When a free-standing (011) film of 8 cation layers cut from polar orthorhombic (Pca21) Hf0.5Zr0.5O2 (polar axis c, Hf and Zr in alternate planes, with 1 × (O replaced by N on the positive face and H⁺ added on the negative face) per 37 Å² cell) is calculated with one-shot HSE06 on r2SCAN+rVV10 orbitals and geometries (remark: not checked against measurements; rough, as the bare film leaves this phase), the ΔE_rxn per surface charge pair for bare slab + NH3 → modified slab + H2O is 2.296 eV.

We ran one-shot HSE06 on r2SCAN+rVV10 orbitals and geometries on a free-standing (101) film of 12 cation layers cut from polar orthorhombic (Pca21) ZrO2 (polar axis c, with 1 × (F⁻ added on the positive face and O replaced by F on the negative face) per 37 Å² cell) (remark: not checked against measurements; rough, as the bare film leaves this phase) and found that its ΔE_rxn per surface charge pair for bare slab + HF → modified slab + H2O is -3.711 eV.

We ran PBEsol on r2SCAN+rVV10 geometries on a free-standing (001) film of 6 cation layers cut from polar orthorhombic (Pca21) HfO2 (polar axis c, with 3 H2O taken up on each face per 26 Å² cell, faces named by its polarization as cut) (remark: the same calculation in r2SCAN+rVV10 missed its lab check; the film left that phase as it relaxed, and what it became depends on the search; rough, as the bare film leaves this phase) and found that its energy of adsorption on the initially bare film, per H2O (negative when energetically favoured) is -1.104 eV.